| Formula | Space group | System | Method | Remark | Result | measured |
|---|---|---|---|---|---|---|
| LuAl3C3 | P63/mmc, no. 194 | (10-10) face | the study of adsorption in HSE06+D4 (starting from r²SCAN's structures) | at this coverage | E_ads(H) from HSE06+D4 -0.42 eV | - |
| LuScTa2O8 | P2, no. 3 | - | r²SCAN | - | magnetization M 0.00 μ_B/atom | - |
| Mg2In6Sn | C2/m, no. 12 | - | r²SCAN+rVV10 | - | modulus of elasticity in shear 8 GPa; modulus of elasticity in tension 24 GPa | - |
| CePtSi | I41md | (101) surface | r²SCAN | - | surface energy γ 1.36 J/m2 | - |
| Hf2Zr2O | P4/mmm, no. 123 | - | r²SCAN+rVV10 | - | B_0 141 GPa | - |
| Mg2Ag5In | Pbam | - | r²SCAN | - | H2O adsorption energy using the regularized-restored SCAN (r²SCAN) functional -0.70 eV; NH3 adsorption energy using the regularized-restored SCAN (r²SCAN) functional -0.91 eV; r²SCAN relative adsorption energy ΔΔE_ads(H2O − NH3) 0.208 eV | - |
| TiGeO4 | Cmmm, no. 65 | - | a calculation of effective masses (r²SCAN on HSE06's structure, without spin-orbit coupling) | - | electron effective mass in the lightest direction 0.49 m0; heaviest principal electron mass 0.98 m0; DOS effective mass of electrons m_de 0.69 m0; CB to CB+1 separation ΔE at the CBM k-point 1.54 eV; smallest splitting between the lowest and next conduction bands near the conduction band minimum 1.39 eV; energy of the lowest opposite-spin conduction state above the conduction band minimum 0.00 eV | - |
| Ca2V3O8 | C2/m, no. 12 | (100) face, on: anion | r²SCAN+U | - | anion-site hydrogen adsorption energy ΔE_ads -0.24 eV | - |
| Pd4Ag7Au | P-1, no. 2 | (001) face | r²SCAN+rVV10 | - | surface energy γ 1.38 J/m2 | - |
| CrMnSb2 | P-3m1, no. 164 | - | r²SCAN | 34% if the elements aren't told apart | Wulff area fraction of the main facet family 26 % | - |
| KYSe2 | R-3m, no. 166 | - | r²SCAN+rVV10 | - | theoretical density 4.16 g/cm^3; cohesive energy (E_coh) 4.73 eV atom⁻¹ | - |
| LiTaO2 | P63/mmc, no. 194 | - | r²SCAN with spin-orbit coupling | - | spin splitting at the top of the valence band with the r2SCAN meta-GGA 0.000 meV; r2SCAN k-linear spin-splitting coefficient at the VBM 0.00 eV Å; r2SCAN Rashba fraction of the VBM spin texture 0.00 %; conduction-band-edge spin splitting calculated with r²SCAN 0.000 meV; r2SCAN k-linear spin-splitting coefficient at the CBM 0.00 eV Å | - |
| Ag2ZnSiO4 | Pc, no. 7 | - | DD-r²SCANH with spin-orbit coupling | - | DD-r²SCANH direct–fundamental gap difference E_g,dir − E_g 0.12 eV | - |
| V3Cr3Ge2 | R32, no. 155 | - | r²SCAN | - | B_0 116 GPa | - |
| FeCo6 | C2/m | (010) surface | RPBE | - | nitrogen adsorption energy calculated with the RPBE functional -0.39 eV | - |
| Ca4RhSn | C2/c | - | r²SCAN+rVV10 | - | average volume per atom 29.5 Å3/atom | - |
| FeCo2Sn3 | Pmma, no. 51 | - | r²SCAN | - | mean formation energy of a set of vacancies 0.86 eV | - |
| chalcopyrite copper gallium telluride | - | - | an optimally tuned hybrid with spin-orbit coupling | - | calculated energy gap 1.17 eV | band gap 1.23 eV (chalcopyrite) |
| lithium manganese silicate (Li2MnSiO4) | Pmn21, no. 31 | - | r²SCAN+U | - | largest local moment 4.08 μ_B; spontaneous magnetization 0.00 T; energy of the lowest non-ferromagnetic order relative to the ferromagnetic state -5 meV per magnetic atom | - |
| dicyanogen (C2N2) | Pbca, no. 61 | - | r²SCAN+rVV10 | - | enthalpy of formation 0.72 eV atom⁻¹ | - |
| Ca3Cu8Sn4 | P63mc, no. 186 | - | r²SCAN | - | average volume per atom 18.3 Å3/atom | - |
| Sc2OsIr | Fm-3m | - | GGA-PBEsol | - | magnetization M 0.00 μ_B/atom | - |
| Er2Mn2O7 pyrochlore | - | - | r²SCAN | - | B_0 221 GPa | - |
| Hf6Co16Si7 | Fm-3m | - | r²SCAN | - | theoretical density 10.17 g/cm^3; signed distance to the hull of all other phases (positive above) -64 meV/atom; cohesive energy (E_coh) 5.66 eV atom⁻¹; N(E_F) 0.39 per eV per atom | - |
| Au3Zn (R2) | - | - | r²SCAN | - | modulus of elasticity in shear 35 GPa; modulus of elasticity in tension 96 GPa | - |
| Ag8Cd4MnSn3Se12S4 | Cm, no. 8 | - | r²SCANh | - | magnetization M 0.09 μ_B/atom | - |
| AgZn2InTe4 | I-42m, no. 121 | - | the study of doping limits (r²SCAN, against HSE06's band edges) | - | upper limit of the Fermi level under n-type doping, measured down from the CBM 0.39 eV; p-type doping limit relative to the valence band maximum 0.22 eV; doping limit (lesser of n-type and p-type) 0.22 eV | - |
| γ-trititanium pentoxide | - | (112) face | r²SCAN+rVV10 | - | surface energy γ 1.50 J/m2 | - |
| RbAlO2 | Fd-3m | - | r²SCAN | - | modulus of elasticity in shear 47 GPa; modulus of elasticity in tension 122 GPa | - |
| HfTi3O8 | P2/c, no. 13 | (11-3) face | r²SCAN | - | surface energy γ 1.10 J/m2 | - |
| barium magnesium tantalate (Ba3MgTa2O9) | P-3m1, no. 164 | - | r²SCAN | - | contribution of {0001} to the surface area of the equilibrium crystal shape (ECS) 0.0 % | - |
| BiInO4 | Cmmm, no. 65 | - | r²SCAN | - | modulus of elasticity in shear 65 GPa; modulus of elasticity in tension 172 GPa | - |